DFT results

We ran HSE06 on r2SCAN+rVV10 geometries on 4-layer GaSe with AbbA CaaC BccB CbbC stacking (stacking sequence read from the bottom up, capital letters denote anions) (remark: not checked against measurements) and found that its layer 1 character of the conduction-band minimum (bottom layer = 1) is 17 %, its layer 2 character of the conduction-band minimum (bottom layer = 1) is 30 %, its layer 3 character of the conduction-band minimum (bottom layer = 1) is 32 % and its layer 4 character of the conduction-band minimum (bottom layer = 1) is 20 %.